Simulation summary

- delafossite CuRhO2 (R-3m), -1.6% uniaxial strain along [1-100]: GLLB-SC (remark: doubtful) harmonic mean of the directional hole effective masses 2.090 m0
- SnPtS4 (P2/m), -0.75% biaxial strain in the (001) plane: PBE+D3(BJ) average volume per atom 19.8 A^3/atom
- ordered W₀.₂₅Mo₀.₇₅S₀.₇₅Se₁.₂₅ (#156): DFT (LDA) (remark: doubtful: the gap is so narrow that the bands may be inverted) electron band mass 0.61 m0
- Y₄Sb₂Se₃ (#215), at the lattice parameters of Y₄Sb₂Te₃: DFT-PBE harmonic mean of the directional hole effective masses 0.210 m0
- Ge7Sn3 (Imm2): GFN1-xTB (tight binding) average volume per atom 26.5 A^3/atom
- SrPbNb₂O₆ (#123): SCAN calculated bandgap 0.00 eV
- Ni₂AgCuAl₂ (#38), +3.6% biaxial strain in (001), no Poisson relaxation: AM05 calculated bandgap 0.00 eV
- ordered InSe₀.₅S₀.₅ (#164), (0001) biaxial strain, ε = -3%: PBE+D3(BJ) a-axis lattice constant 3.838 Å, lattice parameter c 16.77 Å, density 5.289 g cm⁻³, average nearest-neighbor distance 2.572 Å, smallest first-neighbour distance of selenium 2.620 Å, maximum first-shell Se–neighbour separation r_max 2.620 Å
- ordered In₀.₇₅Ga₀.₂₅P₀.₂₅Sb₀.₅As₀.₂₅ (#25), ε_[001] = -3%, uniaxial: PBE+D3 total energy per atom referenced to zero strain 3.746 meV/atom, σ (uniaxial, tension positive) -1.232 GPa
- InGaO3 (I4/mcm), at 3 GPa: DFT-PBE dilatation ΔV/V -2.086 %
- PtNi₂ (#139): DFT-PBEsol average DOS within approximately ±0.2 eV of the Fermi level 1.575 states/eV per atom, spin polarization near EF -66.60 %, largest local spin magnetic moment μ_spin 0.705 Bohr magnetons
- MnFe₂ (#164), (10-10) biaxial strain, ε = -0.75%: revTPSS calculated bandgap 0.00 eV